Simulation summary

Calculations on a Pca2_1 Hf0.5Zr0.5O2(111) ferroelectric capacitor with Pt(111) electrodes under short-circuit boundary conditions (6 cation planes thick, ordered alloy, fcc Pt strained to fit the film, abrupt single-domain model, polarization counted from cubic fluorite, with Si in place of all the outermost cations at its top interface) with r2SCAN+rVV10 (remark: not checked against measurements; an electrode reconstructed; rough, as the potential in the film isn't linear; such voltages were far off in lab checks, mostly with the wrong sign) yield a (φn^top − φn^bottom)/e at zero displacement field of 0.58 V.

With LDA on r2SCAN+rVV10 geometries, we obtain for a Pca2_1 Hf0.5Zr0.5O2(111) ferroelectric capacitor with Ir(111) electrodes under short-circuit boundary conditions (6 cation planes thick, ordered alloy, fcc Ir strained to fit the film, abrupt single-domain model, polarization counted from cubic fluorite, with 1 O added for each outermost cation at its top interface) (remark: not checked against measurements; such voltages were far off in lab checks, mostly with the wrong sign) a (φn^top − φn^bottom)/e at zero displacement field of 0.81 V.

With RPBE on r2SCAN+rVV10 geometries, we obtain for a polar Pca2_1 Hf0.5Zr0.5O2(001) slab between the Ti faces of two TiN(111) electrodes shorted together (8 cation planes thick, ordered alloy, rock-salt TiN strained to fit the film, abrupt single-domain model, polarization counted from cubic fluorite, with Nb in place of the metal of the electrode's first plane at its top interface) (remark: not checked against measurements; such voltages were far off in lab checks, mostly with the wrong sign) a (φn^top − φn^bottom)/e at zero displacement field of 0.65 V.

With r2SCAN+rVV10, we obtain for a wurtzite-phase Al0.67Sc0.33N(0001) layer between two tungsten (110) contacts held at the same potential (8 cation planes thick, ordered alloy with zigzag chains of the rarer cation, bcc W strained to fit the film, abrupt single-domain model, with 1/3 N added for each outermost cation at its top interface) (remark: not checked against measurements; such voltages were far off in lab checks, mostly with the wrong sign) a (φn^top − φn^bottom)/e at zero displacement field of 0.19 V.

Calculations on an orthorhombic (Pca2_1) Hf0.5Zr0.5O2(111) ferroelectric capacitor with Ru(0001) electrodes at zero bias (6 cation planes thick, ordered alloy, hcp Ru strained to fit the film, abrupt single-domain model, polarization counted from cubic fluorite, with Nb in place of the metal of the electrode's first plane at its top interface) with LDA on r2SCAN+rVV10 geometries (remark: not checked against measurements; such voltages were far off in lab checks, mostly with the wrong sign) yield a (φn^top − φn^bottom)/e at zero displacement field of -0.64 V.

With TASK on r2SCAN+rVV10 geometries, we obtain for an orthorhombic (Pca2_1) ZrO2(001) ferroelectric capacitor with W(110) electrodes at zero bias (8 cation planes thick, bcc W strained to fit the film, abrupt single-domain model, polarization counted from cubic fluorite, with 1/2 O removed and 1/2 N added for each outermost cation at its top interface) (remark: not checked against measurements; such voltages were far off in lab checks, mostly with the wrong sign) a (φn^top − φn^bottom)/e at zero displacement field of -0.33 V.

With LDA on r2SCAN+rVV10 geometries, we obtain for a wurtzite-phase Al0.67Sc0.33N (0001) layer between two grounded Ti-terminated TiN (111) contacts (8 cation planes thick, ordered alloy with zigzag chains of the rarer cation, rock-salt TiN strained to fit the film, single domain, with Ga in place of all the outermost cations at its top interface) (remark: not checked against measurements; the electrode is strained by up to 5.6%; an interface reacted; carriers spilled into the film in r2SCAN+rVV10, so barriers and fields reflect a pinned band edge, not the interface; such voltages were far off in lab checks, mostly with the wrong sign) a (φn^top − φn^bottom)/e at zero displacement field of -1.05 V.

Calculations on a shorted capacitor of polar (Pca21) HfO2 (001) between Ti-ended TiN(111) electrodes (8 cation planes thick, rock-salt TiN strained to fit the film, abrupt single-domain model, polarization counted from cubic fluorite, with 1/2 O added for each outermost cation at its top interface) with r2SCAN+rVV10 (remark: not checked against measurements; such voltages were far off in lab checks, mostly with the wrong sign) yield a (φn^top − φn^bottom)/e at zero displacement field of -0.28 V.

Calculations on a polar Pca2_1 Hf0.5Zr0.5O2(001) slab between the O faces of two IrO2(100) electrodes shorted together (8 cation planes thick, ordered alloy, rutile IrO2 strained to fit the film, abrupt single-domain model, polarization counted from cubic fluorite, with 1/2 O added and 1/2 H added for each outermost cation at its top interface) with PBEsol on r2SCAN+rVV10 geometries (remark: not checked against measurements; sensitive to spin; such voltages were far off in lab checks, mostly with the wrong sign) yield a (φn^top − φn^bottom)/e at zero displacement field of 1.42 V.

Calculations on an orthorhombic (Pca2_1) HfO2(001) ferroelectric capacitor with Mo(110) electrodes at zero bias (8 cation planes thick, bcc Mo strained to fit the film, abrupt single-domain model, polarization counted from cubic fluorite, with 1/2 N added for each outermost cation at its top interface) with LDA on r2SCAN+rVV10 geometries (remark: not checked against measurements; such voltages were far off in lab checks, mostly with the wrong sign) yield a (φn^top − φn^bottom)/e at zero displacement field of -0.20 V.

Calculations on a shorted capacitor of polar (Pca21) ZrO2 (001) between Ti-ended TiN(111) electrodes (8 cation planes thick, rock-salt TiN strained to fit the film, abrupt single-domain model, polarization counted from cubic fluorite, with 1/2 O removed and 1/2 N added for each outermost cation at its top interface) with RPBE on r2SCAN+rVV10 geometries (remark: not checked against measurements; a band edge is near the Fermi level in r2SCAN+rVV10, so carriers may spill into the film; electrons in the film probably pin an interface's barrier; such voltages were far off in lab checks, mostly with the wrong sign) yield a (φn^top − φn^bottom)/e at zero displacement field of 0.03 V.